Ag4CuNCl2 (space group Immm, No. 71)
functional: AM05
average DOS within approximately ±0.2 eV of the Fermi level: 0.129 states/eV per atom

Mg3Zr2 (space group R-3m, No. 166), +3% biaxial strain in the (0001) plane, other dimensions held
functional: rVV10
average DOS within approximately ±0.2 eV of the Fermi level: 0.706 states/eV per atom
ΔE vs. the undeformed cell: 16.18 meV per atom
avg. in-plane stress (+ = tension): 3.583 GPa

LaPd2In (space group R-3m)
functional: optB88-vdW
average DOS within approximately ±0.2 eV of the Fermi level: 0.525 states/eV per atom
mean carrier speed at the Fermi energy: 5.736 10⁵ m/s

1T-PtTe2, +1% uniaxial strain along [11-20]
functional: optB86b-vdW
average DOS within approximately ±0.2 eV of the Fermi level: 0.428 states/eV per atom
mean carrier speed at the Fermi energy: 5.670 10⁵ m/s
ΔE vs. the undeformed cell: 0.768 meV per atom
uniaxial stress (+ tensile, − compressive): 1.076 GPa

La2NiZn (space group Fm-3m, No. 225), on the lattice of Y2NiZn
functional: BLYP
average DOS within approximately ±0.2 eV of the Fermi level: 0.928 states/eV per atom
mean carrier speed at the Fermi energy: 3.959 10⁵ m/s
maximum local spin moment: 0.000 μ_B

LaRh2Si2N (space group I4/mmm, No. 139), +4.5% biaxial strain in the (100) plane, other dimensions held
functional: OFR2
average DOS within approximately ±0.2 eV of the Fermi level: 0.413 states/eV per atom
ΔE vs. the undeformed cell: 73.03 meV per atom
avg. in-plane stress (+ = tension): 15.06 GPa

Ti3HfCN3 (space group P4/mmm)
functional: PBEsol
average DOS within approximately ±0.2 eV of the Fermi level: 0.372 states/eV per atom
Voigt–Reuss–Hill shear modulus: 195.8 GPa
isotropic Young's modulus in the Voigt–Reuss–Hill (VRH) scheme: 476.9 GPa
elastic stiffness c11: 617.5 GPa
elastic stiffness c12: 123.1 GPa
elastic stiffness c13: 127.0 GPa

purple plague (AuAl2) (space group Fm-3m, No. 225), -1% biaxial strain in the (111) plane
functional: r2SCAN-L
average DOS within approximately ±0.2 eV of the Fermi level: 0.306 states/eV per atom
mean carrier speed at the Fermi energy: 10.60 10⁵ m/s
ΔE vs. the undeformed cell: 1.693 meV per atom
avg. in-plane stress (+ = tension): -1.517 GPa

FePt2Hg (space group P4/mmm), on the lattice of FePt2Zn
functional: LDA (VWN)
average DOS within approximately ±0.2 eV of the Fermi level: 0.562 states/eV per atom
mean carrier speed at the Fermi energy: 5.008 10⁵ m/s
spin polarization around the Fermi energy: -45.36 %
maximum local spin moment: 2.773 μ_B

MnNiIrPt (space group Pmmm, No. 47), on the lattice of VNiIrPt
functional: HISS
average DOS within approximately ±0.2 eV of the Fermi level: 0.415 states/eV per atom
spin polarization around the Fermi energy: -29.66 %
maximum local spin moment: 4.297 μ_B

LaPt2Sn2 (space group I4/mmm, No. 139)
functional: r²SCAN
average DOS within approximately ±0.2 eV of the Fermi level: 0.401 states/eV per atom
polarization-averaged intraband plasma energy: 5.388 eV
intraband plasma frequency ω_p (E ∥ ab): 6.090 eV
ρ × λ (directional average): 13.93 10⁻¹⁶ Ω m²
ρλ figure of merit for basal-plane transport: 10.92 10⁻¹⁶ Ω m²
bulk resistivity × MFP, c direction: 30.99 10⁻¹⁶ Ω m²

FePb (space group P6/mmm, No. 191)
functional: r²SCAN
average DOS within approximately ±0.2 eV of the Fermi level: 0.555 states/eV per atom
spin polarization around the Fermi energy: -23.83 %
maximum local spin moment: 2.877 μ_B

Ca2PtAu (space group Fm-3m)
functional: TPSS
average DOS within approximately ±0.2 eV of the Fermi level: 0.457 states/eV per atom
mean carrier speed at the Fermi energy: 7.053 10⁵ m/s

IrNi2ZnB (space group P4/mmm, No. 123)
functional: HSE06
average DOS within approximately ±0.2 eV of the Fermi level: 0.121 states/eV per atom
Voigt–Reuss–Hill shear modulus: 88.48 GPa
isotropic Young's modulus in the Voigt–Reuss–Hill (VRH) scheme: 232.3 GPa
elastic stiffness c11: 369.5 GPa
elastic stiffness c12: 95.17 GPa
elastic stiffness c13: 106.9 GPa

Mo2TiS3Se3 (space group R3, No. 146)
functional: MS-B86bl
average DOS within approximately ±0.2 eV of the Fermi level: 0.429 states/eV per atom

VSe (space group P-6m2, No. 187), on the lattice of TiSe
functional: r2SCAN+rVV10
average DOS within approximately ±0.2 eV of the Fermi level: 1.012 states/eV per atom
mean carrier speed at the Fermi energy: 2.673 10⁵ m/s

ordered MoS0.5SeTe0.5 (space group P3m1, No. 156)
functional: rVV10
average DOS within approximately ±0.2 eV of the Fermi level: 0.476 states/eV per atom

SrCoAl6 (space group P4/mmm, No. 123)
functional: r2SCAN+rVV10
average DOS within approximately ±0.2 eV of the Fermi level: 0.401 states/eV per atom

LaPt2PdSi2 (space group P-3m1, No. 164)
functional: WC
average DOS within approximately ±0.2 eV of the Fermi level: 0.453 states/eV per atom

TaTiFe4 (space group F-43m), on the lattice of HfTiFe4
functional: r2SCAN+rVV10
remark: doubtful
average DOS within approximately ±0.2 eV of the Fermi level: 0.690 states/eV per atom
spin polarization around the Fermi energy: -12.02 %
maximum local spin moment: 2.484 μ_B

Nb6TiPt (space group Pm-3, No. 200)
functional: SG4
remark: doubtful: the average over energy may be far from the value at the Fermi level itself, and can even change the other way
average DOS within approximately ±0.2 eV of the Fermi level: 1.368 states/eV per atom

Ta2GaSi (space group R3m, No. 160)
functional: PBEsol
average DOS within approximately ±0.2 eV of the Fermi level: 0.571 states/eV per atom
mean carrier speed at the Fermi energy: 3.979 10⁵ m/s

Fe (space group Fm-3m, No. 225), at 5 GPa
functional: vdW-DF2
remark: doubtful
average DOS within approximately ±0.2 eV of the Fermi level: 1.868 states/eV per atom
mean carrier speed at the Fermi energy: 3.436 10⁵ m/s

Co2NiIn3 (space group C2/m, No. 12)
functional: r²SCAN
average DOS within approximately ±0.2 eV of the Fermi level: 0.611 states/eV per atom
Voigt–Reuss–Hill shear modulus: 41.08 GPa
isotropic Young's modulus in the Voigt–Reuss–Hill (VRH) scheme: 111.1 GPa
Voigt-Reuss-Hill Poisson ratio ν_VRH: 0.353
polycrystalline longitudinal sound velocity: 4.394 km s⁻¹
speed of sound (shear waves, polycrystal): 2.096 km s⁻¹